ZrW₉ (P6̄m2) / AM05 / DOS within ~0.2 eV of E_F 1.025 states/eV per atom